gaseous InMeF, name: fluoro(methyl)indium | ωB97M-V//ωB97X-D3(BJ) | r_rms of the extra electron's orbital in the relaxed anion 2.2 Å
an adlayer of atomic N on Rh(211), 1.07 nm² cell | optB88-vdW//rev-vdW-DF2 (remark: the surface itself rearranges; at best metastable in rev-vdW-DF2) | average formation energy per adsorbate with respect to N2 gas, 16.9 adsorbates/nm² 0.61 eV
the reaction PO* → O* + P* on Ru(0001) | r²SCAN+rVV10//rev-vdW-DF2 (remark: not checked against measurements) | reaction energy at infinite separation of the adsorbed species -0.94 eV
amorphous InGaZnO4 of low density (5.24 g/cm³), O atom (bonded to 2 In, 1 Ga and 1 Zn at 1.94 to 2.28 Å), defect-free, quenched sample 2 | r²SCAN with semicore states (remark: such values missed their lab check; a learned potential made the glass) | nuclear quadrupole coupling constant C_Q of ¹⁷O 2.50 MHz
amorphous SiO2 surface with an OH density of 4.1 nm⁻², reaction O-H* + O-MoOCl3* → (O)2MoOCl2* + HCl (later ligand exchange; following O-H* + MoOCl4 → O-MoOCl3* + HCl; the grafted Mo is bonded to one O and one OH of the surface), 1.45 nm² cell | r²SCAN+rVV10 (remark: not checked against measurements; one patch of a glass that a learned potential made) | ΔE to the non-interacting products (reaction energy) 0.70 eV | reaction energy ΔE before by-product desorption, products adsorbed 0.41 eV | desorption energy of the volatile product 0.29 eV
Mg/O co-substituted wurtzite AlN (4.17% of cation sites Mg, 4.17% of anion sites O), stress-free, one quasi-random Al46Mg2N46O2 cell, uniform polarization reversal through the layered hexagonal structure | DFT-PBEsol (remark: the same calculation in r2SCAN+rVV10 missed its lab check; real films switch at far lower fields) | intrinsic coercive field from the maximum slope of the switching path, forward 25.2 MV/cm | intrinsic coercive field from the maximum slope of the switching path, backward 25.3 MV/cm
a 5-atom Mo cluster on bare α-Al2O3(0001), lowest form found, unreacted with the surface | DFT-PBEsol (remark: the same calculation in r2SCAN+rVV10 missed its lab check; the program warned about an electronic state) | island binding energy per atom with respect to well-separated adatoms (> 0 if bound) 3.02 eV | reaction energy for cluster(N) → cluster(N−1) + isolated adatom, all adsorbed 3.85 eV | per-atom energy with the bulk metal as zero 2.51 eV | binding energy per atom relative to free atoms (positive = bound) 4.61 eV | fragmentation energy into adsorbed clusters of 3 and 2 atoms 3.47 eV
β-Si3N4(0001) (6.0 NH2/nm², 6.0 NH/nm²), N atom (in C4H14N3Ti; bonded to 2 C and Ti; accepting an H bond from N; one of 2 alike) of the adsorbed product of the step N-Ti(NMe2)3* + NH3 → N-Ti(NH2)(NMe2)2* + HNMe2 (earlier: Ti(NMe2)4 binds at N-H and loses NMe2 as HNMe2), coverage 0.67 per nm² | HSE06 ΔSCF on r²SCAN+rVV10 geometries (remark: not checked against measurements; the product may have lower forms) | ΔEB(N 1s) relative to N bound to 2 C and Ti in TDMAT vapor -0.83 eV
La2Ni5C3 [P4/mbm], r2SCAN structure | PBEsol + Boltzmann transport with a constant mean free path (remark: the same calculation in r2SCAN missed its lab check) | 295 K Hall concentration (unsigned, from the mean Hall coefficient) 0.258 ×10²² cm⁻³ | μ_Hall/ℓ (T = 295 K, MFP ℓ in nm) 3.45 cm²/(V s)
H-passivated Si(100)-2×1 with each dimer atom bonded to one H, reaction Si-H* + MoO2Cl2 → Si-Cl* + MoHO2Cl at a full inhibitor layer of butylphosphonic acid (bound by BuPO3H2 + H* → PC4H10O3* + H2; 5.1 per nm²), less one molecule per cell,, 1.18 nm² cell | r²SCAN+rVV10 (remark: not checked against measurements) | ΔEr for forming the adsorbed products from the non-interacting reactants -0.34 eV | overall energy change of reaction from isolated reactants to isolated products 1.03 eV
cubic Sc2O3 [Ia-3], S on O's site | DFT (r2SCAN) | Bader charge of the S atom in charge state +6 2.58 e | Bader charge of the S atom in charge state +4 1.15 e | Bader charge of the S atom in charge state +2 -0.21 e | Bader charge of the S atom in charge state 0 -1.22 e
gaseous CrI2, name: chromium diiodide | binary-encounter-Bethe (BEB) theory on Hartree-Fock orbitals with an ωB97M-V threshold (remark: not checked against measurements; its ionization threshold is unsure; Hartree-Fock's electronic state may differ from DFT's) | peak value of the total electron ionisation cross-section Q_ion 13.8 Å² | electron energy at the peak of the ionisation cross section 54 eV